Simulation summary

* OsPS (space group P2₁/c), n-type conduction: r²SCAN with spin–orbit coupling (remark: The undoped crystal's own electrons and holes change the coefficient by 10 μV/K or more up to 10¹⁹ per cm³ at 900 K, and the second set's often at heavier doping and lower temperature too. Those values hang on the gap, and on giving electrons and holes the same relaxation time. r2SCAN usually makes a gap too narrow. HSE06 gives these bands a gap of 1.56 eV) 300 K Seebeck coefficient when doped to 1e+18 carriers per cubic centimeter -540 uV/K, 300 K Seebeck coefficient when doped to 1e+19 carriers per cubic centimeter -344 uV/K, 300 K Seebeck coefficient when doped to 1e+20 carriers per cubic centimeter -169 uV/K, 300 K Seebeck coefficient when doped to 1e+21 carriers per cubic centimeter -71 uV/K
* LiYS₂ (space group R-3m), n-type conduction: r²SCAN with spin–orbit coupling 300 K Seebeck coefficient when doped to 1e+18 carriers per cubic centimeter -521 uV/K, 300 K Seebeck coefficient when doped to 1e+19 carriers per cubic centimeter -324 uV/K, 300 K Seebeck coefficient when doped to 1e+20 carriers per cubic centimeter -144 uV/K, 300 K Seebeck coefficient when doped to 1e+21 carriers per cubic centimeter -38 uV/K